Computed values

Task: estimate the PBEsol result for Re$_{53}$Sn (R32, No. 155).
Answer: formation energy from the elements 0.02 eV/atom

Q: What does r2SCAN+rVV10 give for NaSr$_{8}$N$_{4}$I$_{5}$ (P$\bar{3}$m1, No. 164)?
A: The net spin moment is 0.00 μB/atom.

Task: estimate the VASP (HSE06 on PBE+U geometries) result for Zn in GaN.
Answer: hole capture barrier 0.101 eV and log10 of the hole-capture rate coefficient -5.42 cm³/s

Q: What does r2SCAN give for HfTiGe$_{2}$S$_{2}$ (P4/nmm, No. 129)?
A: The mean atomic volume is 16.6 A^3/atom.

Q: What does VASP (PBEsol with hybrid band edges) give for Na-doped SnSe (10^18.6 cm⁻³) grown at 300 °C with an anion share of 1?
A: The log₁₀ of the free-hole density n$_{h}$ in cm⁻³ is 18.61, the acceptor level above the valence band maximum is 0.00163 eV, the log₁₀ of the solubility C$_{sol}$ in cm⁻³ is 19.42 and the supersaturation Δμ is -0.195 eV.

Q: What does a calculation of effective masses (r2SCAN on HSE06+D3's structure, without spin-orbit coupling) give for Li4B3N3Te2 (P321)?
A: The effective hole mass m$_{h}$* along the direction of smallest mass is 0.69 mₑ, the m$_{h}$* along the heaviest direction is 33.29 mₑ, the DOS effective mass m$_{d}$* for holes is 1.95 mₑ, the separation ΔE between the top valence band and the next lower band at the hole band edge is 0.04 eV and the smallest separation ΔE$_{min}$ to the next band for near-edge hole states is 0.00 eV.

Task: estimate the r2SCAN result for MgRh$_{2}$Ge (I4/mmm, No. 139).
Answer: mass density 9.05 g/cm^3, energy above the lowest-energy combination of other phases 10 meV atom⁻¹, cohesive energy of the solid 4.75 eV/atom and density of states at the Fermi level 0.34 per eV per atom

Q: What does PBEsol give for BaEuF4 (R-3m)?
A: The f → unoccupied band transition energy within Hubbard-I is 3.3 eV.